Simulation summary

compound & space group & system & theory & remark & result \\
\hline
amorphous Al2SiO5 & - & reaction Si-O + HF → Si-F + H-O of one molecule with one Si-O bond, at one 1.63 Å bond picked as typical, with the attacked Si bonded to 4 O, and the leaving O to 2 Si at an angle of 170° to the bond & rev-vdW-DF2 on r²SCAN+rVV10 geometries & barely checked against measurements; a learned potential made the glass; other bonds change too; probably about 0.2 eV too low, to judge by coupled cluster on molecules; the search is unsure in glasses with a metal; the highest of 2 saddles; includes the molecule's move from another atom, where it may react more easily & activation energy E$_{a}$ from the lowest-energy pre-reaction state at the bond 1.33 eV \\
V + In system (two neutral atoms in free space) & - & different orbitals for different spins, lowest state found & scalar-relativistic PBE0 & unlike r2SCAN's & difference between the numbers of majority- and minority-spin electrons at 0.45 Å 0.00; difference between the numbers of majority- and minority-spin electrons at 1.1 Å 2; difference between the numbers of majority- and minority-spin electrons at 1.2 Å 2; difference between the numbers of majority- and minority-spin electrons at 1.3 Å 2; difference between the numbers of majority- and minority-spin electrons at 1.6 Å 6 \\
hydroxylated rutile SnO2(110), with 4.7 terminal OH and 4.7 bridging OH per nm², after replacing 2.3 OH per nm² by F & - & 1.29 nm² slab cell & r²SCAN+rVV10 & sensitive to the slab's thickness & avg. Bader partial charge prior to modification, surface Sn binding 1 added F 2.60 e; mean QTAIM (Bader) atomic charge of surface Sn in the modified surface, 1 added F attached 2.65 e; mean interatomic distance, prior to modification, along the Sn–O back bonds that stay intact, for surface Sn binding 1 added F 2.078 Å; mean bond distance from surface Sn carrying 1 added F to its back-bonded O neighbours, intact bonds, after modification 2.073 Å \\
clean NiSi(010) (Pnma setting, b the shortest axis) & - & surface Ni atom (bonded to 6 Si, and to Ru of the adsorbate; 1.2 Å below the adsorbate-free surface's top heavy atom) beside intact adsorbed RuO4, at a coverage of 0.89/nm² & r²SCAN ΔSCF on r²SCAN+rVV10 geometries & its lab check passed, but had no case like this; the thin slab distorts; the surface is metastable, as it has a lower form; partly dissociated, with a bond stretched by over 18%; its calibration, in a metal, may not carry over; at best metastable, as a reacted form is lower & Ni 2p3/2 core-level binding energy relative to E$_{F}$ (calibrated against one experimental peak) 853.21 eV \\
the reaction AlHBr* → AlBr* + H* on Al-terminated γ-TiAl(110) & - & - & harmonic transition-state theory on rev-vdW-DF2 & this method missed its lab check on barriers; no saddle was found on the path & log10 k$_{f}$(200 °C) in s⁻¹ 12.9; log10 k$_{f}$(300 °C) in s⁻¹ 13.1; log10 k$_{f}$(400 °C) in s⁻¹ 13.1; log10 k$_{b}$ (s⁻¹ per site, unit coverages) at 300 °C 8.4 \\
4H-SiC & P6$_{3}$mc, no. 186 & point defect Fe$_{\mathrm{i}}$, net magnetization 0 μB (q = +2), 1 μB (q = +1), metastable geometry for q = +1 & HISS & a lower electronic state was found; such values missed their lab check & structural relaxation energy of the q = +2 state from the atomic positions of the q = +1 state 0.47 eV; S$_{HR}$ in charge state +2, from the geometry of charge state +1 6.3; effective harmonic phonon energy of the q = +2 potential energy curve in the +2/+1 configuration coordinate diagram 68 meV; structural relaxation energy of the q = +1 state from the atomic positions of the q = +2 state 0.45 eV; S$_{HR}$ in charge state +1, from the geometry of charge state +2 6.2; effective harmonic phonon energy of the q = +1 potential energy curve in the +2/+1 configuration coordinate diagram 66 meV \\
low-density amorphous InGaZnO$_{4}$ (5.24 g/cm³) & - & O atom (bonded to 2 In, 1 Ga and 1 Zn; 2.90 Å from the defect) at an O vacancy (charge 0; the missing O was bonded to 1 In, 1 Ga and 2 Zn; nearest metals Ga at 1.5 Å, In at 1.9 Å, Zn at 2.4 Å, Zn at 2.5 Å and Zn at 3.6 Å) & r²SCAN & such values missed their lab check; a learned potential made the glass & C_Q (e²qQ/h) of ¹⁷O -2.15 MHz; EFG asymmetry parameter η 0.56 \\
surface decomposition of CH$_{2}$CN* to CHCN* + H* on the Si termination of NiSi$_{2}$(111) & - & - & r²SCAN+rVV10//rev-vdW-DF2 & not checked against measurements & reaction energy for separately adsorbed reactants and products 0.24 eV \\
fragmentation of a free CaCl molecule into Ca⁺ + Cl⁻ by inelastic electron scattering & - & - & r²SCAN-D4//ωB97X-D3(BJ) & not checked against measurements & thermochemical reaction threshold ΔE(0 K) 6.84 eV \\
chlorine interstitial (Cl_i) in amorphous Ga-Zn oxide with Ga:Zn = 1:5 & - & site-averaged, Fermi level at the conduction band minimum (n-type limit), ½Cl$_{2}$ reference & HISS & a learned potential made the glass; not checked against measurements & defect formation energy E^f[X^q] for q = -1 -1.91 eV \\
polar o-Hf$_{0.5}$Zr$_{0.5}$O$_{2}$ co-doped on the cation sublattice with Gd (12.5%) and Nb (12.5%) & - & σ = 0, Hf$_{12}$Zr$_{12}$Gd$_{4}$Nb$_{4}$O$_{64}$ SQS (one configuration), monodomain, direction 1 = longest axis, direction 3 = +P defined from the fluorite structure & LDA & not checked against measurements & stiffness tensor element c$_{11}$ 371 GPa; stiffness tensor element c$_{22}$ 380 GPa; stiffness tensor element c$_{33}$ 349 GPa; stiffness tensor element c$_{23}$ 128 GPa; stiffness tensor element c$_{13}$ 118 GPa; stiffness tensor element c$_{12}$ 155 GPa \\
Si-substituted Al$_{0.67}$Sc$_{0.33}$N in the rocksalt structure (cation-site occupancy: 12.5% Si, 4.17% compensating vacancies) & - & relaxed lattice parameters and positions (zero stress), one Al$_{24}$Sc$_{16}$Si$_{6}$N$_{48}$ SQS, no configurational averaging & LDA & not checked against measurements & cell length a 4.161 Å \\
MgO (100) surface, no adsorbates & - & ligand transfer O* + SOCl2 → O-SOCl* + Cl*, which hands Cl to a top Mg atom (originally bonded to 5 O), 1.41 nm² slab cell & r²SCAN+rVV10 & the ligand ends on another atom & Cl-Mg distance in the product between the atoms that were meant to bond 3.85 Å; product-state length of the new S-O bond 1.56 Å \\
reaction Mo((CH3)3CN)2Cl2* + H* → Mo((CH3)3CN)2Cl* + HCl* on Mo(110) & - & - & rev-vdW-DF2 & this method puts whole depositions too far uphill & reaction energy for separately adsorbed reactants and products 2.33 eV \\
Pd + Bi system (two neutral atoms in free space) & - & different orbitals for different spins, lowest state found & scalar-relativistic r²SCAN & - & difference between the numbers of majority- and minority-spin electrons at 1 Å 1; difference between the numbers of majority- and minority-spin electrons at 1.1 Å 1; difference between the numbers of majority- and minority-spin electrons at 1.2 Å 1; difference between the numbers of majority- and minority-spin electrons at 1.3 Å 3; difference between the numbers of majority- and minority-spin electrons at 1.4 Å 3; difference between the numbers of majority- and minority-spin electrons at 1.5 Å 3 \\
Mn-doped polar orthorhombic ZrO$_{2}$ (Pca2₁) with Mn on 3.12% of cation sites and charge-compensating vacancies on 1.56% of O sites & - & fully relaxed, one Zr$_{31}$MnO$_{63}$ SQS, lowest unconstrained polarization switching pathway found for 32 f.u. & r²SCAN+rVV10 & not checked against measurements & polarisation switching barrier 29.8 meV per formula unit \\
otherwise H-passivated Si(001)-(2×1) surface & - & band of the symmetric Si-H stretch of SiH2 bonded to Ge and Si (one mode per cell) at the reacting site after the step Si2H6(g) → Si2H5* + H* (at the two atoms of one dimer (bare Si and bare Ge)), 2.4 nm² per periodic cell & PBEsol & the product may have lower forms & average length of the stretching bonds 1.503 Å \\
quartz (SiO$_{2}$) & P3$_{2}$21, no. 154 & Ga$_{\mathrm{Si}}$-S$_{\mathrm{O}}$ pair, charge +1, atom: O with 1 S at 1.65 Å and 1 Si at 1.70 Å, 1.6 Å from the defect & r²SCAN & - & QTAIM atomic charge of O in the ground state -1.33 e; Bader charge difference Δq of O (defective minus pristine crystal) 0.30 e \\
a-Ga$_{2}$O$_{3}$ & - & Ga atom (bonded to 4 O; 3.14 Å from the defect) at an O vacancy (charge 0; the missing O was bonded to 3 Ga; nearest metals Ga at 1.5 Å, Ga at 1.7 Å, Ga at 2.0 Å, Ga at 2.8 Å and Ga at 3.1 Å) & HSE06 on r²SCAN geometries & such values missed their lab check; a learned potential made the glass & ⁷¹Ga quadrupolar coupling constant C_Q 22.3 MHz \\
amorphous mixed oxide of indium, gallium and zinc in the atomic proportions 5:1:6 & - & O atom (bonded to 1 In and 3 Zn; 3.09 Å from the defect) at an O vacancy (charge +2; the missing O was bonded to 1 In and 3 Zn; nearest metals Zn at 1.8 Å, Zn at 2.4 Å, Zn at 2.5 Å, Zn at 2.9 Å and In at 3.2 Å) & HSE06 on r²SCAN geometries & such values missed their lab check; a learned potential made the glass & C_Q (e²qQ/h) of ¹⁷O -3.02 MHz \\
Ta$_{2}$Si & I4/mcm, no. 140 & point defect Si$_{\mathrm{i}}$ & PBEsol & the same calculation in r2SCAN missed its lab check on diffusion in compounds; a lower path may exist & E$_{m}$ in the basal plane 2.14 eV; basal-plane diffusion activation energy Q, E$_{f}$ + E$_{m}$, stoichiometric composition at 300 °C 7.29 eV \\
cyclo[CH(CH$_{2}$CH$_{3}$)CH$_{2}$CH$_{2}$CH$_{2}$CH$_{2}$] ring on the Ru/Si termination of CsCl-type RuSi(110) & - & - & detailed balance with unit sticking on optB88-vdW//rev-vdW-DF2 & the same calculation in rev-vdW-DF2 missed its lab check on binding energies & log10 of the rate constant for desorption in s⁻¹ at 200 °C 8.4; log10 of the rate constant for desorption in s⁻¹ at 300 °C 10.0; log10 of the rate constant for desorption in s⁻¹ at 400 °C 11.0 \\
Li7Ge2 & Cmmm & r2SCAN structure, axes c < a < b & PBEsol & - & ballistic-limit conductance per cross-sectional area, current crossing the (111) plane 0.211 ×10¹⁵ S/m² \\
ferroelectric LiNbO$_{3}$ & R3c, no. 161 & point defect Ni$_{\mathrm{i}}$ & HSE06 & - & distance between Ni and its nearest neighbor O in the +4 charge state 1.83 Å; distance between Ni and its nearest neighbor O in the +3 charge state 1.86 Å; distance between Ni and its nearest neighbor O in the +2 charge state 2.05 Å; distance between Ni and its nearest neighbor O in the +1 charge state 2.01 Å; distance between Ni and its nearest neighbor O in the 0 charge state 1.80 Å \\
Hf$_{0.5}$Zr$_{0.5}$O$_{2}$ + 6.25 at.% Ti (cation basis), orthorhombic Pbca, antipolar & - & epitaxially strained to the (111) plane of the polar phase at +1% biaxial strain, in its own lowest-energy orientation, single Hf$_{15}$Zr$_{15}$Ti$_{2}$O$_{64}$ SQS & r²SCAN+rVV10 & - & mean atomic charge of Ti from Bader analysis 2.35 e; mean atomic charge of Hf from Bader analysis 2.73 e; mean atomic charge of Zr from Bader analysis 2.69 e; mean atomic charge of O from Bader analysis -1.34 e \\
BCl$_{3}$ on Si$_{0.5}$Ge$_{0.5}$(100)-(2×1):H, one H on every dimer atom & - & coverage 0.82 × 10¹⁴ cm⁻², molecular state & r²SCAN+rVV10 & not checked against measurements; one random arrangement of the alloy & adsorption energy E$_{ads}$ (negative = exothermic) -0.29 eV \\
HCOOH* → HCOO* + H* on ethylbenzene-precovered Ru(0001) (1.3 molecules/nm²) & - & 1.59 nm² cell, PhEt: ethylbenzene & r²SCAN+rVV10//rev-vdW-DF2 & not checked against measurements & reaction energy for separately adsorbed reactants and products -1.40 eV \\
gas-phase dissociative electron attachment e⁻ + Ir(acac)3 → Ir(acac)2 + acac⁻ & - & acac: acetylacetonato & PBE0-D3(BJ)//ωB97X-D3(BJ) & not checked against measurements & thermochemical reaction threshold ΔE(0 K) 0.59 eV \\
t-BaTiO$_{3}$(001) (space group P4mm) between Ru-terminated RuAl(001) electrodes in short circuit & - & 16 cation planes thick, ending in TiO2 below and BaO above, CsCl-type RuAl strained to fit the film, abrupt single-domain model, polarized toward the top interface, planes counted from the interface that the polarization points away from & r²SCAN+rVV10 & not checked against measurements; the electrode is strained by up to 5.9% & out-of-plane polar cation–anion displacement in cation layer 13 0.09 Å; out-of-plane polar cation–anion displacement in cation layer 14 0.06 Å; out-of-plane polar cation–anion displacement in cation layer 15 0.10 Å; out-of-plane polar cation–anion displacement in cation layer 16 -0.06 Å \\
monoclinic HfO$_{2}$ & P2$_{1}$/c, no. 14 & vanadium substituting for Hf, most favourable atomic arrangement for each defect charge & r²SCAN & not checked against measurements & relaxation volume ΔV$_{rel}$ of the -1 charge state, Fermi energy at the valence band edge -2.2 Å^3; charge-state -1 relaxation volume, Fermi level pinned to the conduction band edge -3.1 Å^3 \\
Ti substituting for Si at the coincidence interface of C54 TiSi2(001) with Si-terminated 3C-SiC(111) & - & substituting for Si 3.3 Å from the interface plane, one antisite atom per 0.59 nm², matched at 3:7 surface cells, rotated by 10.7°, SiC strained by 1.6% and 1%, with a the shortest axis and c the longest & r²SCAN & not checked against measurements; an idealized interface, with no sites tried inside the SiC & energy of the segregated solute minus that of the solute on a substitutional site in bulk TiSi$_{2}$ -1.14 eV \\
germanium-doped monoclinic ZrO$_{2}$, S.G. P21/c, 6.25% cation-site doping, 1.56% of O sites vacant and uncompensated & - & relaxed lattice parameters and positions (zero stress), one Zr$_{30}$Ge$_{2}$O$_{63}$ SQS, no configurational averaging & r²SCAN & not checked against measurements & min(a$_{pc}$, b$_{pc}$, c$_{pc}$) 5.144 Å; second-longest pseudocubic lattice parameter 5.205 Å; longest pseudocubic lattice constant 5.347 Å \\